Calculated properties

Formula, Case, Functional, Remark, Quadrupole coupling C_Q of ¹⁷O [MHz]
underdense amorphous InGaZnO4 of density 5.24 g/cm³, "O atom (bonded to 1 In and 2 Zn; to 1 In, 1 Ga and 2 Zn without the defect; 3.46 Å from the defect) at an O vacancy holding one H (charge -1; as H on metal; the missing O was bonded to 1 In, 2 Ga and 1 Zn; nearest metals Zn at 1.6 Å, In at 2.0 Å, Ga at 2.3 Å, In at 3.2 Å and Ga at 3.4 Å)", HSE06 on r²SCAN geometries, "such values missed their lab check; a learned potential made the glass; it may ionize in a larger cell; metals trap two of the electrons, and in HSE06 such forms are almost never as stable as charge +1", 4.36